With GFN1-xTB (tight binding), we obtain for monoclinic SnSi2Ge3 (Cm, #8) (Cm order with 44% unlike pairs) a compression modulus of 70 GPa. Calculations on a two-dimensional (2D) nanosheet of CuSn3O4 (+6% uniaxial strain in its plane, at right angles to a shortest lattice vector, other dimensions held) with PBEsol+D3 (remark: doubtful) yield a work function Φ of 4.7 eV. Calculations on cubic IrIn (Pm-3m, #221) with DFT (PBE) (remark: without LO-TO splitting) yield a highest optical phonon frequency at Γ of 152 cm⁻¹. Calculations on orthorhombic Ce4AuPdCu2 (Pmmm, #47) with revPBE yield a density of states within about 0.2 eV of the Fermi energy of 2.285 states/eV per atom. With DFT (PBE), we obtain for trigonal TiNb3Al2C2 (P-3m1, #164) (+2% biaxial strain in the (0001) plane, other dimensions held) a density of states within about 0.4 eV of the Fermi energy of 0.411 states/eV per atom, an energy difference ΔE with respect to the unstrained lattice of 13.39 meV atom⁻¹ and an average in-plane stress (tensile positive) of 7.372 GPa. Calculations on BaFe2HfO6 (R3) (-3.6% biaxial strain in the (0001) plane) with PET-OMat-S+D3(BJ) (machine-learned potential) yield a cell volume per atom of 12 Å³/atom. Calculations on cubic HfIr2 (Fd-3m, #227) with PET-OMat-S (machine-learned potential) yield a cell volume per atom of 17 Å³/atom. With optB88-vdW, we obtain for a sheet of PbBr2 a calculated min. direct gap of 3.320 eV. Calculations on orthorhombic IrNi2Au (Pmmm, #47) (at 4.5 GPa) with DFT (PBE) (remark: doubtful) yield a net spin moment of 0.2 μB/atom. Calculations on monoclinic ordered PbZr0.5Hf0.5O3 (Cm, #8) with r2SCAN meta-GGA (remark: doubtful: it includes the strain energy of another functional's geometry) yield a formation energy from the elements of -2.8 eV/atom. Calculations on hexagonal CsNiI3 (P63/mmc, #194) with DFT (PBEsol) yield a hole conductivity effective mass (directional harmonic mean) of 2.181 mₑ and a largest local magnetic moment (spin contribution) of 1.171 μB. Calculations on cubic ordered SrZr0.5Ti0.5O3 (Fm-3m, #225) with WC yield a cell volume per atom of 13 Å³/atom. With DFT (PBEsol), we obtain for Hf2ZrNbN4 (Cmmm) a density of states within about 0.2 eV of the Fermi energy of 0.362 states/eV per atom. With DFT-LDA, we obtain for pyrite-type RuO2 a calculated bandgap energy of 0.0 eV. Experimentally, RuO2 (phase not stated) has a band gap of 0 eV (metallic, no gap). Calculations on In3GaSb4 (Cm) (-1% biaxial strain in the (001) plane) with MACE-MPA-0 (machine-learned potential) yield an energy difference ΔE with respect to the unstrained lattice of 1.373 meV atom⁻¹ and an average in-plane stress (tensile positive) of -0.645 GPa. With PET-OMat-S (machine-learned potential), we obtain for Na4SrSe2I2 (P4/mmm) a formation energy from the elements of -1.3 eV/atom. With WC, we obtain for a two-dimensional (2D) nanosheet of Hf2ZrS6 (remark: doubtful) a CBM effective mass of 0.43 mₑ. With PBE+D3(BJ), we obtain for trigonal TaPI (P3m1, #156) a cell volume per atom of 22 Å³/atom. With HSE06 hybrid DFT, we obtain for orthorhombic YSc6InN8 (Cmmm, #65) a calculated bandgap energy of 1.5 eV. With DFT-LDA, we obtain for trigonal Pb3C2Ge (P3m1, #156) (at 2 GPa) a density of states within about 0.2 eV of the Fermi energy of 0.218 states/eV per atom. With DFT (PBE), we obtain for B2 AuMg (Pm-3m) (remark: doubtful) a mean Fermi speed of 13.36 10⁵ m/s. With r2SCAN meta-GGA, we obtain for orthorhombic CaCl2 (Pnnm, #58) (+2.4% biaxial strain in the (010) plane) a calculated bandgap energy of 6.0 eV. As measured, unstrained CaCl2 (Pnnm) has a band gap of 10.5 eV (single crystal, XPS and quantum yield). With DFT-LDA, we obtain for cubic HfNi5 (F-43m, #216) a ρ of 11.33 g/cm³, a nearest-neighbor distance averaged over all atoms of 2.425 Å, a cell parameter a of 6.516 Å and an average nearest-neighbor distance at the 16-coordinate Hf site of 2.733 Å. Experimentally, it has a = 6.69 Å (fcc). With DFT (PBEsol), we obtain for hexagonal close-packed Y a cell parameter a of 3.594 Å, a c lattice constant of 5.590 Å, a ρ of 4.722 g/cm³, a nearest-neighbor distance averaged over all atoms of 3.481 Å, a smallest first-neighbour distance of yttrium of 3.481 Å and a longest Y bond length in the first coordination shell of 3.594 Å. Measurements on it find a = 3.647, c = 5.731 Å (α, hcp) and a density of 4.469 g/cm³ (hcp, 300 K). With r²SCAN+rVV10, we obtain for Ba2FeNbO6 (P4/mmm) (remark: not the ground state) a net spin moment of 0.5 μB/atom. With HSE06+D3(BJ), we obtain for rutile GeO2 (+1% uniaxial strain along [100]) a calculated min. direct gap of 3.516 eV. Experiment gives unstrained GeO2 (rutile, P42/mnm) a band gap of 4.68 eV. Calculations on SnSi7C8 (P3m1) with PW91 yield a hole conductivity effective mass (directional harmonic mean) of 0.616 mₑ. With DFT-LDA, we obtain for orthorhombic Pt3Zn3Sn2 (Pmm2, #25) (-2% uniaxial strain along [100]) a density of states within about 0.2 eV of the Fermi energy of 0.337 states/eV per atom. Calculations on orthorhombic PbSi3C2Ge2 (Cmm2, #35) with DFT (PBE) yield a density of states within about 0.2 eV of the Fermi energy of 0.327 states/eV per atom. With DFT-LDA, we obtain for orthorhombic Sn2AsBr (Pmn21, #31) (+2% biaxial strain in the (010) plane, other dimensions held) a hole conductivity effective mass (directional harmonic mean) of 0.380 mₑ. With r2SCAN meta-GGA, we obtain for a two-dimensional (2D) nanosheet of ordered ZrS1.5Se0.5 a formation energy from the elements of -1.7 eV/atom. With DFT (PBE), we obtain for orthorhombic Li2AgAuPd2O4 (Pmm2, #25) (+1% biaxial strain in the (100) plane) (remark: doubtful: the gap is so narrow that the bands may be inverted) a hole conductivity effective mass (directional harmonic mean) of 0.496 mₑ.